First-principles data

DFT (PBEsol) predicts that a neutral Te vacancy in PbSnSTe in R3m (28-atom cell) has an average outward breathing displacement of the defect's nearest neighbours of -0.150 Å and a maximum host-atom displacement Δr_max of 0.472 Å. DFT (PBEsol) gives a neutral Mo vacancy in TiMoRh3Co3 in P4mm (32-atom cell) an average outward breathing displacement of the defect's nearest neighbours of -0.038 Å and a maximum host-atom displacement Δr_max of 0.057 Å. r²SCAN+rVV10 gives a neutral Mo-on-Se antisite in 2H-molybdenum diselenide (24 atoms/cell) an average outward breathing displacement of the defect's nearest neighbours of -0.059 Å and a maximum host-atom displacement Δr_max of 0.064 Å. DFT (PBE) gives a neutral vacancy on the Ge sublattice in Pt₄SiGe in Cmmm (24 atoms/cell) an average outward breathing displacement of the defect's nearest neighbours of -0.085 Å and a maximum host-atom displacement Δr_max of 0.087 Å.